Calculated properties

[HSE] trigonal Sb2 Se5 Sn2 (P-3m1): calculated minimum direct band gap = 0.38 eV, calculated band gap with SOC = 0.31 eV
[HSE] orthorhombic O6 Pb2 Pt1 (Pnnm): calculated minimum direct band gap = 1.17 eV
[HSE] palmierite-type Ba3Nb2O8: calculated minimum direct band gap = 6.28 eV
[HSE] rhombohedral Al1 As1 S1 Zn1 (R3m): calculated minimum direct band gap = 2.30 eV
[HSE] Ba5(PO4)3Cl (P63/m): calculated minimum direct band gap = 6.90 eV, calculated band gap with SOC = 6.85 eV, D_calc = 4.72 g/cm3, decomposition energy (negative if stable) = -29 meV/atom [experiment: density = 4.83 g/cm³ (alforsite, apatite type)]
[HSE] monoclinic Bi1 Ge3 Li1 Te5 (Cm): calculated minimum direct band gap = 1.21 eV, calculated band gap with SOC = 0.33 eV
[HSE] β-Ga2O3 (C2/m): calculated minimum direct band gap = 4.20 eV [experiment: smallest direct gap = 4.9 eV (β, ARPES)]
[HSE] monoclinic CaV2O6 (calcium metavanadate) (C2/m): calculated minimum direct band gap = 4.52 eV
[r²SCAN] monoclinic Al2 O8 Sr4 (P2_1/c): calculated minimum direct band gap = 3.40 eV
[HSE] hexagonal B2 Ba3 O12 Ti3 (P-62m): calculated minimum direct band gap = 4.16 eV, calculated band gap with SOC = 3.73 eV
[HSE] tetragonal O1 Sr2 Te1 (P4/nmm): calculated minimum direct band gap = 2.80 eV
[r²SCAN] orthorhombic Fe2 Rb1 Se3 (Cmcm): calculated minimum direct band gap = 1.33 eV
[HSE] wolframite indium tantalate: calculated minimum direct band gap = 5.49 eV
[HSEsol] thortveitite-type scandium pyrogermanate (C2/m): calculated minimum direct band gap = 6.46 eV, calculated band gap with SOC = 6.42 eV, D_calc = 4.30 g/cm3, decomposition energy (negative if stable) = 17 meV/atom
[HSE] monoclinic Bi2MgTiO6 (bismuth magnesium titanate) (Pc): calculated minimum direct band gap = 4.04 eV, calculated band gap with SOC = 3.35 eV
[HSE] monoclinic Br8 Ga2 Ge1 (C2/m): calculated minimum direct band gap = 3.80 eV
[HSE] monoclinic Bi2(SeO3)3 (bismuth selenite) (P2_1/c): calculated minimum direct band gap = 4.87 eV, calculated band gap with SOC = 4.00 eV, D_calc = 5.81 g/cm3, decomposition energy (negative if stable) = -46 meV/atom
[r2SCAN+rVV10] N-melilite (Y2Si3O3N4): calculated minimum direct band gap = 3.90 eV
[r2SCANh] LaAsTe (Pnma): calculated minimum direct band gap = 0.59 eV, calculated band gap with SOC = 0.51 eV, D_calc = 6.56 g/cm3, decomposition energy (negative if stable) = -43 meV/atom
[HSE] monoclinic Hg3 S2 Te1 (Cc): calculated minimum direct band gap = 0.12 eV, calculated band gap with SOC = 0.00 eV
[HSE] orthorhombic Ca3 O4 Sr1 (Cmmm): calculated minimum direct band gap = 5.09 eV
[HSE] orthorhombic MgAl2O4 (magnesium aluminate) (Imma): calculated minimum direct band gap = 6.38 eV
[r2SCANh] tetragonal Ag2 Se4 Zn1 Zr1 (I-4), nonmagnetic calculation: calculated minimum direct band gap = 2.56 eV, D_calc = 5.41 g/cm3
[HSE] alpha-tetraarsenic tetrasulfide: calculated minimum direct band gap = 2.55 eV